Computed values

At the r2SCAN+rVV10 level, BiLa$_{4}$Se$_{2}$Sn (P2/m) shows a La 5d partial density of states at the Fermi level per eV per La atom of 0.44, a La 4f partial density of states at the Fermi level per eV per La atom of 0.078, a Sn 5s partial density of states at the Fermi level per eV per Sn atom of 0.001, a Sn 5p partial density of states at the Fermi level per eV per Sn atom of 0.16, a Bi 6s partial density of states at the Fermi level per eV per Bi atom of 0.001 and a Bi 6p partial density of states at the Fermi level per eV per Bi atom of 0.085. According to r2SCAN meta-GGA, CGeSbY$_{4}$ (Cmcm) has an yttrium 4d occupation number per atom of 1.9, a germanium 4s occupation number per atom of 1.4, a germanium 4s band centre (filled states only, Fermi level at zero) of -8.44 eV, a germanium 4p occupation number per atom of 3.4, a germanium 4p band centre (filled states only, Fermi level at zero) of -2.16 eV and a carbon 2p occupation number per atom of 3.3.